Compound & Space group & System & Functional & Result \\
\hline
orthorhombic Nb$_{5}$B$_{6}$ & Cmmm & +0.5% uniaxial strain along [010] & DFT (r2SCAN) & longest distance from B to its first shell of neighbours 1.882 Å; mean transverse strain -0.104 % \\
monoclinic PdPtB & P2/m & +0.75% biaxial strain in the (001) plane & DFT (r2SCAN) & longest distance from B to its first shell of neighbours 2.187 Å; strain normal to the (001) plane -1.110 % \\
orthorhombic GaB$_{3}$N$_{4}$ & Imm2 & at 2 GPa & r²SCAN+D3(BJ) & longest distance from B to its first shell of neighbours 1.581 Å; change in volume -4.944 % \\